{"compound": "Pt3Au2Cu4(001)", "space_group": "C2/m", "system": "thickness t = 15.6 Å", "method": "DFT-HSE06", "DOS near EF (about ±0.2 eV) [states/eV per atom]": 0.246}
{"compound": "CsZnBr3", "space_group": "C2/m", "method": "GAM", "remark": "doubtful", "hole effective mass (harmonic mean over directions) [mₑ]": 1.627}
{"compound": "CdZn2S3", "space_group": "Cm", "method": "DFT-r2SCAN", "length of lattice vector a [Å]": 14.57, "b [Å]": 3.905, "cell length c [Å]": 9.385}
{"compound": "Ca3MnN4", "space_group": "Pmn21", "system": "substitutional Na impurity at the Ca site (site 1 of 2), 1 out of 12", "method": "DFT-PBEsol", "energy of substitution [eV]": 1.8}
{"compound": "WCoNi2", "space_group": "I4/mmm", "method": "vdW-DF2", "DOS near EF (about ±0.2 eV) [states/eV per atom]": 0.775, "Fermi velocity averaged over the Fermi surface [10⁵ m/s]": 2.782}
{"compound": "FePt2(001)", "space_group": "I4/mmm", "system": "thickness t = 5.7 Å", "method": "MS-B86bl", "remark": "doubtful: it includes the strain energy of another functional's geometry", "E_surf [J m⁻²]": 1.7}
{"compound": "Fe4Ni(10-11)", "space_group": "R-3m", "system": "thickness t = 8.4 Å", "method": "DFT-PBEsol", "DOS near EF (about ±0.2 eV) [states/eV per atom]": 1.113, "spin polarization ratio near the Fermi energy [%]": -44.90, "largest on-site spin moment [μB]": 2.789}
{"compound": "WMo3P6As2", "space_group": "Cm", "method": "r²SCAN-L", "DOS near EF (about ±0.4 eV) [states/eV per atom]": 0.199}
{"compound": "argentic oxide", "space_group": "P42/mmc", "method": "DFT-HSE06", "DOS near EF (about ±0.4 eV) [states/eV per atom]": 0.331, "shear modulus (VRH average) [GPa]": 7.97, "modulus of elasticity (Hill average) [GPa]": 23.37, "C11 [GPa]": 116.7, "C12 [GPa]": 108.6, "C13 [GPa]": 106.7}
{"compound": "disilicon carbide", "space_group": "P2/m", "method": "GFN1-xTB (tight binding)", "remark": "doubtful: it relaxed to a cell whose proportions differ from the given one's by over 8%", "DOS near EF (about ±0.4 eV) [states/eV per atom]": 0.089}
{"compound": "Mg2RhAu", "space_group": "Fm-3m", "method": "DFT-HSE06", "DOS near EF (about ±0.2 eV) [states/eV per atom]": 0.419, "Fermi velocity averaged over the Fermi surface [10⁵ m/s]": 6.848}
{"compound": "Ba2InGa3Ge4", "space_group": "P-4m2", "system": "neutral In-on-Ge antisite defect (site 3 of 3), 30-site supercell", "method": "DFT-HSE06", "DOS near EF (about ±0.4 eV) [states/eV per atom]": 0.246}
{"compound": "BaSr2Zn(110)", "space_group": "P4/mmm", "system": "thickness t = 11.2 Å", "method": "DFT-r2SCAN", "DOS near EF (about ±0.2 eV) [states/eV per atom]": 1.213}
{"compound": "MgBe2S3", "space_group": "Cc", "system": "I substituting for S (next to 2 Be), 1 in 18", "method": "mBJ", "computed widest DOS gap near the Fermi level EF [eV]": 4.149, "computed HOMO-LUMO gap [eV]": 0.000}
{"compound": "AuSbTe", "space_group": "C2/c", "system": "(110) surface, 4.2 Å film", "method": "vdW-DF2", "remark": "doubtful: it includes the strain energy of another functional's geometry", "E_surf [J m⁻²]": 0.2}
{"compound": "Ti4NiGaN2", "space_group": "P-6m2", "method": "DFT-r2SCAN", "length of lattice vector a [Å]": 2.967, "cell length c [Å]": 12.95}
{"compound": "Sc2RhGa8", "space_group": "Cmmm", "system": "substitutional Y impurity at the Sc site, 1 out of 6", "method": "PET-OMat-S (machine-learned potential)", "energy of substitution [eV]": -0.2}
{"compound": "Ag2AlBSe4(100)", "space_group": "I-4", "system": "thickness t = 11.5 Å", "method": "HSE03", "ionization potential (IP) [eV]": 6.0}
{"compound": "R-diniobium pentoxide(010)", "system": "thickness t = 7.6 Å", "method": "r²SCAN+D3(BJ)", "computed minimum direct band gap [eV]": 3.457, "measured": "bulk Nb2O5 (orthorhombic, Pbam): band gap = 3.5 eV"}
{"compound": "Pb4Sn2Se3Te3", "space_group": "P1", "method": "DFT-PBEsol", "length of lattice vector a [Å]": 4.394, "b [Å]": 7.596, "cell length c [Å]": 11.66}
{"compound": "gamma-InSe", "space_group": "R3m", "system": "sheet, 1 layer", "method": "rev-vdW-DF2", "ionization potential (IP) [eV]": 6.2}
{"compound": "Zr3NbO", "space_group": "R-3m", "method": "GAM", "DOS near EF (about ±0.4 eV) [states/eV per atom]": 0.794}
{"compound": "Sr3CuPtO6", "space_group": "C2/c", "system": "substitutional Nb impurity at the Pt site, 1 out of 4", "method": "r²SCAN+rVV10", "remark": "not the ground state", "cell spin magnetic moment [μB]": 3, "largest on-site spin moment [μB]": 0.598}
{"compound": "Ge9Si", "space_group": "I-4", "system": "neutral Ge-on-Si antisite, 40-atom cell, Si-rich", "method": "WC", "remark": "doubtful: it includes the strain energy of another functional's geometry", "E_form [eV]": 0.0}